{"formula": "W₂MoS₄Se₂", "case": "2D sheet", "xc": "HSE06@PBE", "electron affinity χ [eV]": 3.59}
{"formula": "r-BN", "case": "2D sheet, layer count 2", "measured": "BN (cubic, F-43m): electron affinity -0.3 eV", "xc": "r2SCAN+rVV10", "remark": "doubtful", "electron affinity χ [eV]": 1.02}
{"formula": "CdMnS₂(112̄0)", "sg": "No. 160", "case": "thickness t = 8.2 Å", "xc": "GGA-PBEsol", "remark": "not the ground state", "electron affinity χ [eV]": 4.35}
{"formula": "In2PAs", "sg": "R3m", "case": "(11-20) surface, 4.3 Å film", "xc": "r²SCAN", "electron affinity χ [eV]": 3.49}
{"formula": "Ta2O5", "sg": "Pmmn", "case": "(010) surface, 6.5 Å film", "measured": "Ta2O5 (phase not stated): electron affinity 3.3 eV", "xc": "rev-vdW-DF2", "electron affinity χ [eV]": 3.85}
{"formula": "MoSeTe", "sg": "No. 186", "case": "2D sheet, 1-layer slab", "xc": "rev-vdW-DF2", "remark": "doubtful", "electron affinity χ [eV]": 4.39}
{"formula": "InSb", "case": "(110) film, about 9 Å thick, with P for the outermost Sb", "xc": "GGA-PBE", "electron affinity χ [eV]": 4.29}
{"formula": "LiNbO3-type MgSiO₃(112̄0)", "case": "thickness t = 7.3 Å", "xc": "r²SCAN", "electron affinity χ [eV]": 2.60}
{"formula": "MgCd2SeTe2", "sg": "P3m1", "case": "(11-20) surface, 8.9 Å film", "xc": "DFT-LDA", "electron affinity χ [eV]": 4.14}
{"formula": "GeSi₂(010)", "sg": "No. 44", "case": "hydrogen-terminated film, 11.7 Å thick", "xc": "GGA-PBE", "electron affinity χ [eV]": 3.40}
{"formula": "HfNF(100)", "sg": "No. 31", "case": "thickness t = 6.6 Å", "xc": "GGA-PBEsol", "electron affinity χ [eV]": 2.77}
{"formula": "ordered Sb₂Se₁.₅S₁.₅", "case": "2D sheet", "xc": "GGA-PBEsol", "remark": "doubtful", "electron affinity χ [eV]": 4.77}